First-principles data

With r2SCAN+SOC, we obtain for AuLuSi (space group P-6m2, No. 187) (remark: doubtful: it includes the strain energy of another functional's geometry) a formation enthalpy of -0.87 eV atom⁻¹. With r2SCAN meta-GGA, we obtain for a Cu substitutional on Ir (site 1 of 3) in Ir4ScLa2Sb3 (space group C222, No. 21) (1 out of 12) a lattice parameter along the a axis of 6.165 angstrom, a length of lattice vector b of 6.219 angstrom, a lattice constant c of 11.26 angstrom, a mean dopant-site bond length (CN = 4) of 2.579 angstrom and a change in average atomic volume of 0.316 %.